First-principles data

Within revTPSS, BaScSi (P4/nmm) is found to have a ΔEf of -0.54 eV/atom.